1. Ba2Pd6CuGe (C2/m): r²SCAN worst-axis resistivity scaling figure of merit ρ0 × λ 31.8 ×10⁻¹⁶ Ω m²
2. Sc2Zn2Sn (P4/mbm): r²SCAN worst-axis resistivity scaling figure of merit ρ0 × λ 30.0 ×10⁻¹⁶ Ω m²
3. La-Ir-Al compound La2Ir7Al12 (No. 174): r²SCAN worst-axis resistivity scaling figure of merit ρ0 × λ 181 ×10⁻¹⁶ Ω m²
4. Sc-Mg-In compound Sc6Mg5In (No. 65): r²SCAN worst-axis resistivity scaling figure of merit ρ0 × λ 25.0 ×10⁻¹⁶ Ω m²
5. Au-In-Al compound Au8In2Al3 (No. 65): r²SCAN worst-axis resistivity scaling figure of merit ρ0 × λ 15.3 ×10⁻¹⁶ Ω m²
6. Au-In compound Au4In (No. 14): r²SCAN worst-axis resistivity scaling figure of merit ρ0 × λ 19.4 ×10⁻¹⁶ Ω m²
7. Ba-In-Al compound Ba2InAl (No. 44): r²SCAN worst-axis resistivity scaling figure of merit ρ0 × λ 44.7 ×10⁻¹⁶ Ω m²
8. Y6PTe3Se2 (C2/m): r2SCAN+rVV10 worst-axis resistivity scaling figure of merit ρ0 × λ 59.6 ×10⁻¹⁶ Ω m²
9. V-Cr-Rh compound V3Cr2Rh (No. 123): r²SCAN worst-axis resistivity scaling figure of merit ρ0 × λ 14.0 ×10⁻¹⁶ Ω m², spin polarization of the current 5 %
10. Mg-Rh-Ga compound Mg8Rh2Ga (No. 12): r²SCAN worst-axis resistivity scaling figure of merit ρ0 × λ 24.1 ×10⁻¹⁶ Ω m²
11. cadmium protactinium oxide CdPa4O10 (No. 87): r²SCAN worst-axis resistivity scaling figure of merit ρ0 × λ 143 ×10⁻¹⁶ Ω m², spin polarization of the current 100 %
12. Y2CoNi3P4 (P-4m2): r²SCAN worst-axis resistivity scaling figure of merit ρ0 × λ 37.7 ×10⁻¹⁶ Ω m², spin polarization of the current 33 %
13. La-Pd-Au-Al compound La2PdAu3Al4 (No. 115): r²SCAN worst-axis resistivity scaling figure of merit ρ0 × λ 60.7 ×10⁻¹⁶ Ω m²
14. lanthanum scandium zirconium oxide La2ScZrO (No. 123): r²SCAN worst-axis resistivity scaling figure of merit ρ0 × λ 28.3 ×10⁻¹⁶ Ω m²
15. niobium ruthenium germanide Nb2Ru5Ge (No. 55): r²SCAN worst-axis resistivity scaling figure of merit ρ0 × λ 24.5 ×10⁻¹⁶ Ω m²
16. molybdenum phosphide Mo12P7 (No. 174): r²SCAN worst-axis resistivity scaling figure of merit ρ0 × λ 42.4 ×10⁻¹⁶ Ω m²
17. La2Pt3Zn6 (P-62m): r²SCAN worst-axis resistivity scaling figure of merit ρ0 × λ 24.9 ×10⁻¹⁶ Ω m²
18. Ca-Cu-In compound Ca2CuIn3 (No. 8): r²SCAN worst-axis resistivity scaling figure of merit ρ0 × λ 24.3 ×10⁻¹⁶ Ω m²
19. Fe-Ga compound Fe3Ga2 (No. 166): r²SCAN worst-axis resistivity scaling figure of merit ρ0 × λ 18.0 ×10⁻¹⁶ Ω m², spin polarization of the current 54 %
20. cadmium phosphide CdP15 (No. 2): r2SCAN+rVV10 worst-axis resistivity scaling figure of merit ρ0 × λ 112 ×10⁻¹⁶ Ω m²
21. La-Sc compound LaSc5 (No. 155): r²SCAN worst-axis resistivity scaling figure of merit ρ0 × λ 25.7 ×10⁻¹⁶ Ω m², spin polarization of the current 18 %
22. Sc-In-Al compound Sc6InAl5 (No. 71): r²SCAN worst-axis resistivity scaling figure of merit ρ0 × λ 24.3 ×10⁻¹⁶ Ω m²
23. cerium thorium oxide Ce4ThO9 (No. 82): r2SCAN+U worst-axis resistivity scaling figure of merit ρ0 × λ 162 ×10⁻¹⁶ Ω m², spin polarization of the current 100 %
24. Sr-La-Ag compound Sr4LaAg5 (No. 123): r²SCAN worst-axis resistivity scaling figure of merit ρ0 × λ 18.1 ×10⁻¹⁶ Ω m²
25. La4AsTe2S (No. 10): r2SCAN+rVV10 worst-axis resistivity scaling figure of merit ρ0 × λ 43.7 ×10⁻¹⁶ Ω m²
26. TiCoCu (Cmcm): r²SCAN worst-axis resistivity scaling figure of merit ρ0 × λ 78.3 ×10⁻¹⁶ Ω m²
27. Cu-Ag compound Cu6Ag (No. 139): r²SCAN worst-axis resistivity scaling figure of merit ρ0 × λ 7.85 ×10⁻¹⁶ Ω m²
28. SrCo2P2N (No. 139): r²SCAN worst-axis resistivity scaling figure of merit ρ0 × λ 24.4 ×10⁻¹⁶ Ω m², spin polarization of the current 13 %
29. Ca-Ru-Ga compound Ca2Ru2Ga3 (No. 12): r²SCAN worst-axis resistivity scaling figure of merit ρ0 × λ 36.6 ×10⁻¹⁶ Ω m²
30. sodium mercury fluoride Na3Hg2F8 (No. 12): r²SCAN worst-axis resistivity scaling figure of merit ρ0 × λ 498 ×10⁻¹⁶ Ω m², spin polarization of the current -100 %
31. Pd-Cu-Zn compound PdCuZn6 (No. 12): r²SCAN worst-axis resistivity scaling figure of merit ρ0 × λ 12.3 ×10⁻¹⁶ Ω m²
32. Zr-Ti-Ru compound Zr5TiRu4 (No. 123): r²SCAN worst-axis resistivity scaling figure of merit ρ0 × λ 37.8 ×10⁻¹⁶ Ω m²